{"compound": "bare Co(0001)", "system": "surface Co atom (bonded to 9 Co, and to C and O of the adsorbate; level with the adsorbate-free surface's top heavy atom; one of 3 alike) beside intact adsorbed tricarbonyl(1,3-cyclohexadiene)ruthenium, coverage 1.19 per nm²", "method": "RPBE ΔSCF on r2SCAN+rVV10 geometries", "remark": "its lab check passed, but had no case like this; its calibration, in a metal, may not carry over; about the mean of a spin-split line", "binding energy of the Co 2p3/2 photoemission line (zero at the Fermi level, calibrated using one measured line) [eV]": 778.19}